Relaxed structures from a DFT study of C on Al's site next to a vacancy of O in Al2O3 (R-3c)

They can include metastable forms and reference structures, such as a clean host or a free molecule. Learned potentials proposed many of the starting structures, and made any amorphous part.

A periodic cell (Al75CO113, charge +1), relaxed in HSE06:
189
Lattice="4.7596 10.9917 -4.3321 7.1393 -9.6178 -4.3321 -11.8989 -1.374 -4.3321" pbc="T T T"
Al -0.019 -0.004 -11.074
Al -2.386 -4.115 -10.901
Al -0.006 -2.752 -10.622
Al 2.363 1.335 -10.591
Al -2.391 1.383 -10.6
O -3.157 -5.452 -9.86
O -0.836 -4.133 -9.863
O -3.151 -2.763 -9.873
O 1.658 -2.865 -9.753
O 4.02 -1.253 -9.759
O -3.327 0.03 -9.758
O 6.197 0.008 -9.764
O 4.011 1.275 -9.756
O -3.11 2.871 -9.757
O -3.083 5.396 -9.767
O -0.755 -1.294 -9.718
O 1.435 -0.018 -9.747
O -0.75 1.24 -9.74
O 1.631 2.831 -9.723
O -0.922 4.096 -9.742
Al -4.686 -5.526 -9.006
Al 0.033 -5.413 -9.048
Al -2.465 -1.403 -9
Al 2.373 -1.384 -8.915
Al 7.137 -1.373 -8.911
Al -0.023 2.708 -8.88
Al -4.767 2.762 -8.92
Al 4.749 2.752 -8.914
Al -2.37 6.886 -8.916
Al -4.763 -8.246 -8.447
Al 2.386 -4.116 -8.444
Al -4.775 0.019 -8.444
Al -0.027 -0.041 -8.426
Al 4.749 0 -8.432
Al 9.512 -0.015 -8.414
Al -2.383 4.122 -8.427
Al 2.356 4.129 -8.366
Al -4.763 8.252 -8.434
O -3.847 -9.608 -7.575
O -6.402 -8.343 -7.586
O -1.682 -8.313 -7.576
O -4.004 -6.713 -7.581
O 0.62 -6.679 -7.571
O -6.112 -5.45 -7.575
O 3.285 -5.487 -7.585
O 0.65 -4.265 -7.585
O 5.488 -4.234 -7.579
O -6.377 -2.625 -7.583
O 3.096 -2.645 -7.576
O 7.854 -2.619 -7.605
O -3.835 -1.357 -7.578
O 0.89 -1.416 -7.582
O 5.662 -1.369 -7.586
O 10.453 -1.368 -7.605
O -1.671 -0.204 -7.571
O -6.414 -0.099 -7.581
O 3.088 -0.121 -7.592
O 7.83 -0.072 -7.639
O -4.034 1.49 -7.588
O 0.707 1.461 -7.583
O 5.47 1.501 -7.599
O 10.236 1.489 -7.582
O -1.467 2.732 -7.589
O -6.22 2.763 -7.578
O 3.292 2.754 -7.601
O 8.058 2.762 -7.592
O -4.025 4.016 -7.596
O 0.711 4.001 -7.577
O 5.476 4.026 -7.615
O -6.37 5.622 -7.633
O -1.644 5.616 -7.606
O 3.104 5.609 -7.58
O -3.826 6.884 -7.596
O 0.92 6.872 -7.583
O -6.407 8.147 -7.583
O -1.648 8.144 -7.598
O -4.037 9.749 -7.59
O -3.691 -4.081 -7.521
C -2.373 -4.133 -7.544
O -1.789 -2.936 -7.495
Al 7.125 1.384 -6.76
Al -4.749 5.511 -6.765
Al -7.127 -6.863 -6.747
Al 2.383 -6.862 -6.746
Al 0.023 -2.782 -6.701
Al -4.767 -2.66 -6.695
Al 4.764 -2.747 -6.742
Al -7.144 1.391 -6.746
Al -2.387 1.369 -6.749
Al 2.366 1.366 -6.746
Al -0.011 5.498 -6.727
Al 4.765 5.5 -6.728
Al -2.382 9.632 -6.748
Al -2.476 -6.964 -6.635
Al 2.372 -9.609 -6.251
Al 4.762 -5.497 -6.265
Al 2.385 -1.379 -6.261
Al 7.141 -1.358 -6.293
Al -7.155 -1.347 -6.263
Al -9.535 2.758 -6.292
Al -4.748 2.752 -6.276
Al 4.75 2.752 -6.264
Al -2.38 6.881 -6.265
Al -4.788 -5.54 -6.209
Al 0.102 -5.487 -6.172
Al -2.429 -1.317 -6.208
Al -0.007 2.745 -6.245
Al 2.376 6.875 -6.227
Al 7.147 6.877 -6.249
O -0.959 -6.822 -5.475
O -5.45 -3.996 -5.454
O 4.027 -9.716 -5.431
O 1.631 -8.105 -5.438
O 6.406 -8.137 -5.426
O 3.838 -6.87 -5.424
O -3.127 -5.616 -5.404
O 1.701 -5.591 -5.401
O 6.405 -5.624 -5.42
O -0.723 -4.047 -5.397
O 4.061 -4.006 -5.407
O 1.458 -2.763 -5.417
O -8.052 -2.733 -5.424
O -3.301 -2.707 -5.371
O 6.254 -2.737 -5.388
O -10.247 -1.481 -5.427
O -5.499 -1.459 -5.409
O -0.751 -1.524 -5.449
O 4.04 -1.488 -5.419
O -7.879 0.141 -5.414
O -3.14 0.141 -5.407
O 1.644 0.097 -5.425
O 6.396 0.135 -5.431
O -10.454 1.367 -5.426
O -5.703 1.412 -5.408
O -0.934 1.356 -5.432
O 3.828 1.373 -5.43
O -3.106 2.643 -5.425
O 1.652 2.628 -5.431
O -7.9 2.682 -5.377
O 6.397 2.655 -5.427
O -5.449 4.242 -5.43
O -0.739 4.235 -5.429
O 4.03 4.234 -5.432
O -3.293 5.506 -5.425
O 1.449 5.495 -5.431
O 6.221 5.498 -5.432
O -0.737 6.764 -5.431
O 4.036 6.76 -5.431
O 1.645 8.368 -5.432
O 6.417 8.371 -5.431
O 3.836 9.626 -5.431
Al 4.759 -8.249 -4.585
Al -9.534 0.008 -4.587
Al -4.795 0.035 -4.557
Al -0.005 -0.01 -4.583
Al 4.76 0.009 -4.588
Al -2.375 4.131 -4.585
Al 2.379 4.132 -4.577
Al 4.751 8.249 -4.578
Al -2.384 -4.117 -4.525
Al 2.423 -4.099 -4.55
Al 2.392 -6.861 -4.089
Al 0.006 -2.757 -4.064
Al -4.751 -2.727 -4.063
Al 4.806 -2.735 -4.097
Al -7.176 1.416 -4.094
Al -2.389 1.384 -4.095
Al 2.377 1.377 -4.1
Al 0.014 5.509 -4.08
Al 4.739 5.514 -4.082
O 3.134 -5.371 -3.254
O 0.939 -4.121 -3.25
O 3.138 -2.852 -3.254
O 0.729 -1.265 -3.267
O -6.24 0.035 -3.253
O -1.465 -0.006 -3.274
O 3.31 0.002 -3.258
O -4.053 1.286 -3.259
O 0.723 1.251 -3.264
O -1.662 2.861 -3.258
O 3.11 2.855 -3.251
O 0.905 4.085 -3.301
O 3.099 5.376 -3.273
O -1.649 -2.86 -3.248
O -4.044 -1.236 -3.244
Al -2.385 -1.364 -2.399
Al 2.386 -1.371 -2.415
Al -0.002 2.74 -2.429
Al -0.002 -0.001 -1.934

A periodic cell (Al75CO113, charge +1), relaxed in HSE06:
189
Lattice="4.7596 10.9917 -4.3321 7.1393 -9.6178 -4.3321 -11.8989 -1.374 -4.3321" pbc="T T T"
Al 0.004 0.001 -11.078
Al -0.032 -2.754 -10.609
Al -2.393 1.375 -10.58
Al 2.393 1.378 -10.548
O -0.904 -4.142 -9.757
O -0.719 -1.248 -9.755
O 1.456 0.014 -9.754
O -0.718 1.276 -9.769
O 1.652 2.859 -9.756
O -0.922 4.123 -9.756
O -3.137 -5.265 -9.709
O 1.637 -2.859 -9.747
O -3.102 -2.805 -9.738
O 4.026 -1.264 -9.736
O -3.297 0.009 -9.745
O 6.22 -0.002 -9.733
O 4.038 1.262 -9.741
O -3.115 2.862 -9.737
O -3.12 5.38 -9.744
Al -4.704 -5.488 -8.952
Al -2.365 -1.374 -8.912
Al 2.371 -1.373 -8.905
Al 7.146 -1.377 -8.895
Al -4.762 2.746 -8.909
Al 4.762 2.747 -8.89
Al -0.003 2.757 -8.899
Al -2.375 6.857 -8.897
Al 0.008 -5.388 -8.827
Al -2.424 -4.113 -8.463
Al 2.39 -4.102 -8.419
Al -4.727 -0.015 -8.446
Al 0 0.008 -8.425
Al 4.762 -0.005 -8.402
Al 9.527 -0.021 -8.405
Al -2.383 4.119 -8.415
Al 2.376 4.125 -8.426
Al -4.763 8.207 -8.418
Al -4.878 -8.227 -8.336
O -3.812 -9.572 -7.645
O -1.632 -8.374 -7.6
O -6.466 -8.35 -7.564
O -4.007 -6.799 -7.626
O 0.696 -6.765 -7.634
O -6.208 -5.524 -7.593
O -1.442 -5.501 -7.6
O 3.28 -5.495 -7.586
O 0.742 -4.223 -7.559
O 5.464 -4.238 -7.576
O -6.406 -2.648 -7.575
O -1.645 -2.638 -7.586
O 3.108 -2.626 -7.577
O 7.856 -2.634 -7.592
O -3.829 -1.369 -7.57
O 0.923 -1.365 -7.581
O 5.682 -1.37 -7.574
O 10.443 -1.392 -7.581
O -6.377 -0.146 -7.588
O -1.645 -0.104 -7.583
O 3.105 -0.1 -7.567
O 7.87 -0.103 -7.588
O -4.039 1.483 -7.572
O 0.73 1.494 -7.572
O 5.477 1.489 -7.569
O 10.258 1.504 -7.596
O -6.212 2.742 -7.575
O -1.459 2.744 -7.588
O 3.299 2.749 -7.581
O 8.052 2.743 -7.585
O -4.038 4.013 -7.571
O 0.729 4.008 -7.583
O 5.481 4.012 -7.582
O -6.402 5.614 -7.602
O -1.66 5.608 -7.587
O 3.106 5.608 -7.598
O -3.838 6.863 -7.574
O 0.921 6.874 -7.596
O -6.409 8.144 -7.589
O -1.652 8.128 -7.576
O -4.043 -4.237 -7.545
O -4.029 9.701 -7.547
Al -2.377 -6.866 -6.756
Al -6.947 1.315 -6.762
Al 2.372 -6.868 -6.745
Al -7.164 -6.849 -6.719
Al 9.51 -2.922 -6.737
Al -4.743 -2.752 -6.734
Al -0.007 -2.735 -6.734
Al 4.765 -2.735 -6.732
Al -2.375 1.376 -6.747
Al 2.379 1.391 -6.738
Al 7.132 1.366 -6.744
Al -4.781 5.507 -6.742
Al -0.005 5.505 -6.748
Al 4.747 5.5 -6.745
Al -2.366 9.589 -6.704
Al -4.767 -5.485 -6.269
Al 4.748 -5.487 -6.262
Al -7.12 -1.44 -6.255
Al -2.381 -1.379 -6.268
Al 2.378 -1.372 -6.257
Al 7.176 -1.388 -6.252
Al -4.736 2.78 -6.258
Al -2.389 6.864 -6.253
Al 2.379 6.885 -6.268
Al 7.125 6.869 -6.259
Al 2.391 -9.627 -6.241
Al -0.016 -5.49 -6.225
Al 0.012 2.765 -6.242
Al 4.75 2.757 -6.242
C -9.117 1.704 -6.032
O -8.117 2.406 -5.566
O -0.77 4.245 -5.453
O 1.423 5.532 -5.459
O 4.048 6.777 -5.472
O 4.046 -9.716 -5.423
O 1.649 -8.128 -5.424
O 6.504 -8.062 -5.404
O -0.922 -6.882 -5.427
O 3.849 -6.869 -5.418
O -3.108 -5.617 -5.433
O 1.646 -5.616 -5.426
O 6.497 -5.647 -5.438
O -5.496 -4.01 -5.409
O -0.733 -4.006 -5.415
O 4.031 -4.02 -5.411
O -8.066 -2.771 -5.407
O -3.299 -2.745 -5.415
O 1.453 -2.741 -5.412
O 6.203 -2.747 -5.413
O -10.221 -1.459 -5.413
O -5.474 -1.49 -5.41
O -0.734 -1.482 -5.414
O 4.023 -1.485 -5.41
O -3.102 0.116 -5.414
O 1.636 0.116 -5.405
O 6.417 0.108 -5.418
O -5.698 1.395 -5.395
O -0.917 1.387 -5.402
O 3.833 1.388 -5.362
O -3.114 2.636 -5.419
O 1.683 2.646 -5.369
O 6.409 2.633 -5.409
O -5.531 4.222 -5.413
O 4.009 4.206 -5.392
O -3.328 5.493 -5.414
O 6.21 5.488 -5.417
O -0.751 6.767 -5.415
O 1.657 8.369 -5.419
O 6.405 8.366 -5.422
O 3.848 9.642 -5.415
O -7.782 0.019 -5.347
Al 4.75 -8.252 -4.575
Al -2.387 -4.121 -4.58
Al 2.376 -4.12 -4.572
Al -4.732 -0.024 -4.559
Al -0.025 -0.007 -4.573
Al 4.773 -0.018 -4.579
Al -2.396 4.128 -4.587
Al 4.743 8.24 -4.58
Al -9.426 -0.095 -4.494
Al 2.312 4.245 -4.515
Al 2.376 -6.871 -4.087
Al -4.758 -2.752 -4.088
Al 4.775 -2.768 -4.091
Al 0 -2.744 -4.086
Al 2.347 1.317 -4.117
Al -2.395 1.373 -4.103
Al -0.034 5.514 -4.103
Al 4.75 5.503 -4.114
Al -7.092 1.297 -4.016
O 0.844 4.112 -3.375
O 3.138 5.421 -3.385
O 0.926 -4.121 -3.26
O -1.651 -2.847 -3.257
O -4.043 1.263 -3.258
O -1.701 2.866 -3.264
O 3.098 -5.386 -3.249
O 3.114 -2.865 -3.25
O -4.018 -1.261 -3.246
O 0.732 -1.238 -3.247
O -6.191 -0.032 -3.217
O -1.446 0.029 -3.238
O 3.31 -0.004 -3.238
O 0.751 1.309 -3.202
O 3.097 2.743 -2.975
Al -0.055 2.835 -2.546
Al -2.364 -1.367 -2.399
Al 2.385 -1.385 -2.41
Al 0.02 0.029 -1.914

A periodic cell (Al75CO113, net moment 1 μB), relaxed in HSE06:
189
Lattice="4.7596 10.9917 -4.3321 7.1393 -9.6178 -4.3321 -11.8989 -1.374 -4.3321" pbc="T T T"
Al -0.011 -0.006 -11.069
Al -2.378 -4.125 -10.889
Al 0.004 -2.749 -10.626
Al 2.368 1.35 -10.588
Al -2.389 1.361 -10.581
O -3.152 -5.467 -9.884
O -0.816 -4.132 -9.889
O -3.153 -2.787 -9.88
O 1.665 -2.866 -9.751
O 4.023 -1.255 -9.752
O 6.202 0.005 -9.758
O 4.019 1.275 -9.751
O -3.089 5.386 -9.752
O -0.74 -1.294 -9.724
O -3.309 -0.007 -9.74
O 1.445 -0.015 -9.745
O -0.741 1.239 -9.736
O 1.642 2.834 -9.72
O -3.104 2.858 -9.747
O -0.916 4.102 -9.738
Al 0.01 -5.404 -9.03
Al -4.63 -5.468 -8.948
Al -2.431 -1.493 -8.947
Al 2.375 -1.384 -8.908
Al 7.144 -1.38 -8.907
Al -4.76 2.747 -8.91
Al -0.015 2.713 -8.882
Al 4.753 2.754 -8.909
Al -2.372 6.876 -8.904
Al -4.756 -8.23 -8.438
Al 2.381 -4.121 -8.435
Al -4.751 -0.008 -8.436
Al -0.027 -0.043 -8.424
Al 4.754 -0.002 -8.426
Al 9.517 -0.021 -8.41
Al -2.377 4.114 -8.422
Al 2.353 4.125 -8.362
Al -4.757 8.25 -8.43
O -3.841 -9.61 -7.573
O -6.398 -8.353 -7.578
O -1.674 -8.309 -7.569
O -3.999 -6.735 -7.57
O 0.626 -6.682 -7.565
O -6.132 -5.461 -7.561
O 3.288 -5.49 -7.578
O 0.653 -4.26 -7.581
O 5.49 -4.239 -7.574
O -6.379 -2.638 -7.576
O 3.101 -2.649 -7.574
O 7.856 -2.625 -7.609
O -3.837 -1.386 -7.571
O 0.896 -1.413 -7.578
O 5.664 -1.373 -7.585
O 10.461 -1.371 -7.609
O -1.66 -0.208 -7.561
O -6.403 -0.11 -7.578
O 3.094 -0.123 -7.587
O 7.835 -0.08 -7.638
O -4.028 1.477 -7.579
O 0.713 1.457 -7.579
O 5.478 1.496 -7.592
O 10.243 1.484 -7.578
O -1.465 2.722 -7.582
O 3.298 2.75 -7.594
O -6.213 2.754 -7.574
O 8.063 2.752 -7.581
O -4.02 4.006 -7.585
O 0.711 3.988 -7.56
O 5.484 4.019 -7.607
O -6.357 5.619 -7.639
O -1.646 5.607 -7.59
O 3.111 5.603 -7.574
O -3.824 6.88 -7.588
O 0.922 6.866 -7.574
O -6.399 8.146 -7.582
O -1.649 8.14 -7.583
O -4.03 9.749 -7.585
O -3.797 -4.188 -7.505
C -2.331 -4.237 -7.491
O -1.774 -2.875 -7.495
Al -4.747 5.502 -6.756
Al -7.114 -6.867 -6.739
Al 2.382 -6.861 -6.739
Al -0.018 -2.775 -6.713
Al 4.768 -2.751 -6.734
Al -4.747 -2.723 -6.708
Al -2.38 1.345 -6.741
Al -7.134 1.379 -6.741
Al 2.37 1.362 -6.741
Al 7.137 1.37 -6.746
Al -0.007 5.494 -6.722
Al 4.768 5.495 -6.726
Al -2.378 9.63 -6.742
Al -2.457 -6.921 -6.637
Al -7.136 -1.362 -6.258
Al 2.38 -1.388 -6.256
Al 7.144 -1.37 -6.29
Al -9.526 2.748 -6.293
Al -4.744 2.747 -6.265
Al 4.76 2.743 -6.259
Al -2.378 6.876 -6.257
Al 2.379 -9.613 -6.25
Al -4.766 -5.509 -6.223
Al 0.086 -5.473 -6.176
Al 4.781 -5.497 -6.244
Al -2.411 -1.369 -6.221
Al -0.006 2.74 -6.242
Al 2.38 6.871 -6.241
Al 7.151 6.868 -6.245
O -0.948 -6.821 -5.461
O 4.033 -9.718 -5.424
O 1.638 -8.11 -5.431
O 6.413 -8.136 -5.419
O 3.844 -6.872 -5.414
O -3.145 -5.648 -5.35
O 1.696 -5.596 -5.398
O 6.424 -5.608 -5.403
O -5.472 -4.002 -5.419
O -0.694 -4.033 -5.362
O 4.057 -4.011 -5.402
O 1.464 -2.764 -5.413
O -8.051 -2.739 -5.415
O -3.308 -2.73 -5.363
O 6.245 -2.74 -5.392
O -10.241 -1.483 -5.42
O -5.491 -1.473 -5.405
O -0.739 -1.514 -5.422
O 4.038 -1.493 -5.415
O -7.87 0.133 -5.41
O -3.126 0.118 -5.405
O 1.649 0.095 -5.418
O 6.399 0.122 -5.428
O -10.443 1.36 -5.425
O -5.694 1.402 -5.402
O -0.928 1.356 -5.42
O 3.835 1.366 -5.425
O -3.103 2.634 -5.413
O 1.659 2.621 -5.427
O 6.409 2.641 -5.421
O -7.892 2.676 -5.377
O -5.455 4.237 -5.42
O -0.738 4.229 -5.419
O 4.038 4.225 -5.43
O -3.293 5.499 -5.417
O 1.453 5.49 -5.429
O 6.227 5.487 -5.426
O -0.735 6.758 -5.424
O 4.041 6.754 -5.43
O 1.65 8.364 -5.43
O 6.422 8.366 -5.427
O 3.842 9.624 -5.427
Al 4.768 -8.251 -4.572
Al -2.378 -4.13 -4.557
Al -9.528 0.007 -4.581
Al -4.783 0.018 -4.56
Al -0.001 -0.013 -4.574
Al 4.766 -0.002 -4.581
Al -2.375 4.125 -4.571
Al 2.385 4.128 -4.577
Al 4.755 8.243 -4.579
Al 2.419 -4.102 -4.548
Al 2.4 -6.867 -4.082
Al 0.011 -2.759 -4.065
Al -4.752 -2.739 -4.065
Al 4.808 -2.75 -4.092
Al -7.168 1.416 -4.089
Al -2.384 1.377 -4.09
Al 2.383 1.37 -4.095
Al 0.019 5.501 -4.074
Al 4.748 5.508 -4.08
O 0.736 -1.268 -3.256
O -1.46 -0.005 -3.261
O 3.315 -0.004 -3.252
O 0.729 1.249 -3.257
O -4.048 1.281 -3.253
O 0.912 4.073 -3.306
O 3.108 5.365 -3.278
O 3.138 -5.378 -3.246
O 0.947 -4.125 -3.238
O -1.647 -2.863 -3.244
O 3.14 -2.858 -3.248
O -4.041 -1.243 -3.239
O -6.233 0.031 -3.248
O 3.12 2.846 -3.249
O -1.657 2.857 -3.246
Al -2.379 -1.371 -2.397
Al 2.392 -1.376 -2.409
Al 0.005 2.744 -2.415
Al 0.004 0 -1.927

A periodic cell (Al75CO113, net moment 1 μB), relaxed in HSE06:
189
Lattice="4.7596 10.9917 -4.3321 7.1393 -9.6178 -4.3321 -11.8989 -1.374 -4.3321" pbc="T T T"
Al 0.007 -0.001 -11.086
Al -0.038 -2.767 -10.602
Al -2.397 1.373 -10.577
Al 2.393 1.385 -10.56
O -0.912 -4.144 -9.763
O 1.637 -2.856 -9.758
O -0.726 -1.25 -9.759
O 1.457 0.013 -9.762
O -0.721 1.273 -9.773
O 1.648 2.858 -9.755
O -0.922 4.124 -9.76
O -3.141 -5.276 -9.709
O -3.11 -2.808 -9.735
O 4.029 -1.258 -9.743
O -3.306 0.01 -9.742
O 6.223 0.004 -9.735
O 4.039 1.265 -9.739
O -3.115 2.864 -9.738
O -3.119 5.384 -9.746
Al -4.704 -5.487 -8.949
Al -0.032 -5.536 -8.937
Al -2.381 -1.373 -8.913
Al 2.372 -1.382 -8.918
Al 7.148 -1.367 -8.894
Al -4.767 2.74 -8.894
Al -0.004 2.754 -8.907
Al 4.767 2.753 -8.894
Al -2.376 6.866 -8.905
Al -2.4 -4.131 -8.463
Al 2.361 -4.128 -8.424
Al -4.766 0.004 -8.413
Al -0.005 -0.003 -8.436
Al 4.762 -0.002 -8.412
Al 9.528 -0.024 -8.403
Al -2.387 4.119 -8.418
Al 2.381 4.126 -8.441
Al -4.764 8.21 -8.421
Al -4.872 -8.239 -8.344
O -3.811 -9.581 -7.649
O -6.46 -8.352 -7.564
O -1.64 -8.381 -7.583
O -4.01 -6.805 -7.628
O -6.209 -5.519 -7.593
O -1.444 -5.502 -7.579
O 3.302 -5.491 -7.577
O 0.73 -4.236 -7.579
O 5.466 -4.225 -7.581
O -6.41 -2.631 -7.577
O -1.653 -2.638 -7.589
O 3.104 -2.633 -7.584
O 7.857 -2.63 -7.596
O -3.841 -1.36 -7.566
O 0.92 -1.375 -7.594
O 5.681 -1.366 -7.575
O 10.441 -1.401 -7.585
O -6.429 -0.089 -7.557
O -1.645 -0.108 -7.588
O 3.103 -0.105 -7.581
O 7.868 -0.1 -7.583
O -4.02 1.487 -7.583
O 0.725 1.49 -7.588
O 5.473 1.486 -7.561
O 10.258 1.499 -7.596
O -6.22 2.722 -7.567
O -1.456 2.742 -7.595
O 3.297 2.748 -7.587
O 8.057 2.745 -7.574
O -4.035 4.009 -7.577
O 0.731 4.007 -7.59
O 5.479 4.011 -7.568
O -6.405 5.603 -7.6
O -1.658 5.615 -7.6
O 3.107 5.608 -7.599
O -3.838 6.863 -7.581
O 0.921 6.877 -7.608
O -6.411 8.139 -7.593
O -1.651 8.136 -7.582
O -4.023 9.697 -7.551
O 0.768 -6.758 -7.516
O -4.041 -4.238 -7.548
Al -2.369 -6.866 -6.767
Al -0.008 -2.761 -6.755
Al 2.372 1.387 -6.78
Al -0.007 5.508 -6.766
Al -7.159 -6.85 -6.718
Al 2.403 -6.865 -6.716
Al 9.513 -2.948 -6.733
Al -4.743 -2.752 -6.736
Al 4.76 -2.732 -6.736
Al -2.372 1.371 -6.745
Al 7.131 1.37 -6.729
Al -4.776 5.496 -6.734
Al 4.746 5.501 -6.738
Al -2.356 9.613 -6.72
Al -7.029 1.393 -6.571
Al -4.763 -5.486 -6.274
Al 0.014 -5.5 -6.267
Al 4.761 -5.484 -6.266
Al -7.105 -1.399 -6.252
Al -2.379 -1.383 -6.272
Al 2.375 -1.39 -6.276
Al 0 2.768 -6.252
Al -2.392 6.874 -6.261
Al 2.381 6.892 -6.282
Al 7.125 6.864 -6.254
Al 2.391 -9.613 -6.242
Al 7.176 -1.384 -6.248
Al -4.731 2.76 -6.247
Al 4.746 2.754 -6.241
O -0.78 4.258 -5.48
O 1.418 5.548 -5.485
O 4.042 6.768 -5.469
O 4.048 -9.724 -5.415
O 1.67 -8.133 -5.384
O 6.498 -8.073 -5.409
O -0.92 -6.879 -5.418
O 3.864 -6.864 -5.407
O -3.112 -5.619 -5.433
O 1.665 -5.607 -5.394
O 6.494 -5.641 -5.438
O -5.496 -4.012 -5.417
O -0.723 -4.014 -5.417
O 4.039 -4.015 -5.409
O -8.061 -2.758 -5.418
O -3.294 -2.751 -5.421
O 1.458 -2.749 -5.416
O 6.202 -2.742 -5.413
O -10.217 -1.462 -5.419
O -5.461 -1.499 -5.408
O -0.733 -1.496 -5.422
O 4.02 -1.479 -5.415
O -3.077 0.106 -5.407
O 1.614 0.092 -5.444
O 6.406 0.115 -5.405
O -5.57 1.349 -5.39
O -0.912 1.383 -5.413
O 3.814 1.383 -5.372
O -3.094 2.637 -5.419
O 1.675 2.635 -5.387
O 6.402 2.634 -5.407
O -5.478 4.234 -5.41
O 3.993 4.192 -5.388
O -3.314 5.506 -5.418
O 6.204 5.482 -5.412
O -0.751 6.782 -5.424
O 1.657 8.369 -5.422
O 6.408 8.362 -5.42
O 3.85 9.633 -5.416
O -7.749 0.034 -5.336
O -7.713 2.544 -5.33
Al 4.755 -8.255 -4.575
Al -2.379 -4.126 -4.593
Al 2.384 -4.12 -4.568
Al -4.72 -0.023 -4.553
Al -0.044 -0.026 -4.582
Al 4.765 -0.005 -4.564
Al -2.396 4.135 -4.589
Al 4.744 8.228 -4.575
Al -9.379 -0.086 -4.499
Al 2.284 4.261 -4.549
Al 2.316 1.257 -4.2
Al 2.375 -6.867 -4.073
Al 0.003 -2.756 -4.097
Al 4.776 -2.759 -4.094
Al -4.756 -2.749 -4.097
Al -2.386 1.38 -4.098
Al -0.054 5.541 -4.126
Al 4.75 5.477 -4.093
Al -7.083 1.401 -4.028
O 0.807 4.138 -3.443
O 3.127 5.387 -3.386
O 3.118 -2.863 -3.251
O -1.649 -2.849 -3.26
O 0.732 -1.252 -3.253
O 3.288 0 -3.259
O 0.727 1.273 -3.255
O -1.679 2.872 -3.265
O 3.104 -5.384 -3.236
O 0.929 -4.121 -3.25
O -4.017 -1.265 -3.244
O -6.189 0.001 -3.212
O -1.448 0.017 -3.24
O -4.008 1.261 -3.225
O 2.911 2.695 -2.859
Al -0.022 2.854 -2.54
Al -2.367 -1.368 -2.399
Al 2.388 -1.384 -2.41
Al 0.016 0.019 -1.918
C 2.137 2.652 -1.882
